First-principles data

Compound & Symmetry & Case & Method & Remark & Result \\
\hline
MoPd₅ & P6̄2m, #189 & - & r²SCAN & - & resistivity from phonons at 300 K (in the basal plane) 48.06 μΩ cm; resistivity from phonons at 300 K (along c) 44.32 μΩ cm; electron-phonon coupling constant λ 0.390; electrons' mean free path at 300 K 3.203 nm \\
MgHf₂C & P6₃/mmc, #194 & - & HSE & doubtful: it includes the strain energy of another functional's geometry & formation energy -0.55 eV/atom \\
K₄Na₂AsP & P6̄m2, #187 & - & r²SCAN & - & calculated smallest direct gap 0.704 eV \\
W₄Cu & I4/mmm, #139 & - & GGA-PBEsol & without LO-TO splitting & highest zone-center phonon frequency 210 cm-1 \\
Li₂PbGeS₄ & I4̄2m, #121 & - & GGA-PBEsol & - & volume 20.3 Å³/atom \\
RuAl2 & Fddd & -3% biaxial strain in the (001) plane & PBEsol+DMFT & - & largest lasting moment of a d shell in the paramagnet 0.037 μB; largest instantaneous moment of a d shell 1.386 μB \\
TiAl₃Co₄ & Im3̄m, #229 & - & HSE & - & formation energy -0.41 eV/atom \\
Na3BiS4 & I-42m & on the lattice of Ag3BiS4 & GGA-PBEsol & without LO-TO splitting & highest zone-center phonon frequency 368 cm-1 \\
MoAuAl & I4mm, #107 & - & PET-OMAD-S (machine-learned potential) & - & bulk modulus 176 GPa \\
Rh₃Sn & Pm3̄m, #221 & - & r²SCAN & - & volume 15.1 Å³/atom \\
Cd₃Zn₂Se₃Te₂ & Cm, #8 & - & Stillinger-Weber (force field) & - & shear modulus (Hill average) 27.25 GPa; Young's modulus (Hill average) 70.31 GPa; Poisson's ratio (Hill average) 0.290; longitudinal speed of sound in a polycrystal 4.018 km/s; transverse speed of sound in a polycrystal 2.184 km/s; elastic Debye temperature 239.1 K \\
Sr₂LuAgF₈ & I4/mmm, #139 & - & PET-MAD-S 1.6+D3(BJ) (machine-learned potential) & without LO-TO splitting & highest zone-center phonon frequency 425 cm-1 \\